Calculated properties

1. Ga5Ru2Ba2 (space group P4/mmm, tetragonal): r2SCAN meta-GGA states at the Fermi level per eV per atom of its element (Ba 5d) 0.27, states at the Fermi level per eV per atom of its element (Ru 4d) 0.28, states at the Fermi level per eV per atom of its element (Ga 4s) 0.015, states at the Fermi level per eV per atom of its element (Ga 4p) 0.19